First-principles data

DFT-r2SCAN predicts that Ru substituting for Mg in chalcopyrite MgSiAs2 [I-42d] (1 in 10) has a net μ_spin per cell of 2 μ_B and a largest on-site spin moment of 1.176 μ_B.
DFT-r2SCAN predicts that a neutral B interstitial defect in RuRhAl12 [Amm2] (calculated in a cell of 28 atoms) has a largest displacement of a host atom of 0.321 Å.
DFT-HSE06 predicts that neutral antisite Ni on the Cu sublattice (site 1 of 2) in Zr2RhNiCu2In2 [P-4m2] (pure-element reservoirs, 32-atom supercell) (remark: doubtful: it includes the strain energy of another functional's geometry) has an energy of formation of -0.33 eV.
DFT-PBEsol gives a Co-for-Ti substitution in karrooite (MgTi2O5) [Cmcm] (1 out of 12) a net μ_spin per cell of 1 μ_B and a largest on-site spin moment of 0.726 μ_B.
HSE12s gives the (001) surface of Sc2ZrN3 [Immm] (4.8 Å film) an electron work function of 2.25 eV.
DFT-PBEsol gives Sc4O [Pm-3m] a density of states within about 0.4 eV of the Fermi energy of 1.365 states/eV per atom.
DFT-PBEsol gives the (11-20) surface of CsAcS2 [R3m] (8.8 Å film) a calculated energy gap of 2.46 eV.
DFT-r2SCAN predicts that Co substituting for Fe (14-fold site) in Fe3GaAl2 [P4/mmm] (1 in 12) (remark: doubtful) has a density of states within about 0.4 eV of the Fermi energy of 0.779 states/eV per atom, a net μ_spin per cell of 10.28 μ_B and a largest on-site spin moment of 2.131 μ_B.
SevenNet-l3i5 (machine-learned potential) predicts that Pb3SnSe4 [Cmmm] has an E_form of -0.53 eV/atom.
DFT-HSE06 predicts that the (110) facet of Ti4CO [I4_1md] (t_film = 9.9 Å) has a calculated energy gap of 0.00 eV.
optB88-vdW gives Cd substituting for In in InAl4P3Sb2 [R3m] (1 in 4) a calculated widest band gap in the vicinity of the Fermi level of 0.508 eV and a calculated gap between the highest occupied and lowest unoccupied levels of 0.000 eV.
MS1 gives Ga8As5SeSb2 [C2] (dopants far apart) (remark: doubtful: it includes the strain energy of another functional's geometry) a pair binding energy (negative = bound) of 0.087 eV.